DFT results

the study of a defect in HSE06 (on r2SCAN+rVV10's structures) gives a barium dopant on a cesium site in ordered CsI0.5Br0.5 (Fm-3m) a donor ionization energy (HSE06) of 0.30 eV and a HSE06 trap depth of the deepest defect level, relative to the nearest band edge of 0.30 eV. the study of a defect in HSE06 (on r2SCAN's structures) predicts that a barium dopant on a rubidium site in Rb2PtH6 (P6_3mc) has a donor ionization energy (HSE06) of 0.63 eV and a HSE06 trap depth of the deepest defect level, relative to the nearest band edge of 0.63 eV. the study of a defect in HSE06 (on r2SCAN's structures) gives F on O's site in Na4CO4 (C2/c) a donor ionization energy (HSE06) of 0.37 eV and a HSE06 trap depth of the deepest defect level, relative to the nearest band edge of 0.37 eV.